wurtzite BeS (space group P63mc) by r²SCAN+D3(BJ) → calculated smallest direct gap 5.660 eV
SnPb3STe3 (space group R3m), -2% strain applied along the [0001] axis by HLE17 → calculated smallest direct gap 1.038 eV
Zn2Cd2SeS3 (space group C2) by DFT-HSE06 → calculated smallest direct gap 2.367 eV, hole mass (harmonic mean over directions) 0.359 m_e
Zn3MgSe2Te2 (space group P3m1), pressurized to 4 GPa by r²SCAN0 → calculated smallest direct gap 2.848 eV
Ga2InB2N5 (space group R3m), pressurized to 1.5 GPa by DFT-HSE06 → calculated smallest direct gap 2.236 eV
SnAlAgS4 (space group I-4) by HISS → calculated smallest direct gap 3.588 eV
Ba5SeS3Te (space group Cm) by DFT-HSE06 → calculated smallest direct gap 2.743 eV
potassium metagallate (space group I-42d) by HSEsol → calculated smallest direct gap 4.696 eV